- Al-doped rocksalt Ga0.75Sc0.25N with 8.33% of the cation sites substituted, fully relaxed, single Ga32Sc12Al4N48 SQS: DFT (LDA) (remark: the same calculation in r2SCAN+rVV10 missed its lab check) relative energy with respect to the wurtzite phase 404.7 meV per formula unit
- Ca-doped rocksalt ZnO with 33.3% of the cation sites substituted, fully relaxed, single Zn32Ca16O48 SQS: DFT-PBEsol (remark: the same calculation in r2SCAN+rVV10 missed its lab check) relative energy with respect to the wurtzite phase 64.1 meV per formula unit
- rs-GaN with 4.17 cation% Mg and 2.08 cation% Nb, fully relaxed, single Ga45Mg2NbN48 SQS: r2SCAN+rVV10 (remark: this method missed its lab check) relative energy with respect to the wurtzite phase 793.4 meV per formula unit
- graphitic-like hexagonal AlN (planarity enforced) with all-B cation columns along c making up 8.33% of the cation sites, no external stress, supercell composition Al44B4N48: r2SCAN+rVV10 (remark: not checked against measurements) relative energy with respect to the wurtzite phase 319.6 meV per formula unit
- rs-AlN with 8.33 cation% Ca and 8.33 cation% Zr, fully relaxed, single Al40Ca4Zr4N48 SQS: r2SCAN+rVV10 (remark: this method missed its lab check) relative energy with respect to the wurtzite phase 282.6 meV per formula unit
- Mg-Nb codoped zincblende GaN with 16.7% and 8.33% of the cations replaced, respectively, fully relaxed, single Ga36Mg8Nb4N48 SQS: DFT (LDA) (remark: not checked against measurements) relative energy with respect to the wurtzite phase 75.2 meV per formula unit
- Y-doped rocksalt GaN with 8.33% of the cation sites substituted, fully relaxed, single Ga44Y4N48 SQS: HSE06 on r2SCAN+rVV10 geometries (remark: the same calculation in r2SCAN+rVV10 missed its lab check) relative energy with respect to the wurtzite phase 811.0 meV per formula unit
- layered hexagonal Al0.75Sc0.25N alloyed with Lu (8.33% of the cation sublattice), flat layers imposed, fully relaxed, single Al32Sc12Lu4N48 SQS: DFT-PBEsol (remark: not checked against measurements) relative energy with respect to the wurtzite phase 71.6 meV per formula unit